r2SCAN+rVV10 predicts that Ti8Mo2NiPt (I4/mmm, #139) (remark: doubtful: the cell and its end members may not have kept one structure) has a ΔE_mix vs. P4/mmm Ti4MoNi and P4/mmm Ti4MoPt of -4.576 meV/atom.